Computed values

At the ωB97X-D3(BJ) level, gaseous OsS3⁻ (doublet, anion of: osmium trisulfide) shows a shortest distance from the central osmium atom to a ligand sulfur atom of 2.080 Å, a longest Os–S distance from the central atom to a ligand of 2.106 Å, a smallest S–Os–S valence angle of 115 deg and a largest ∠S–Os–S of 123 deg.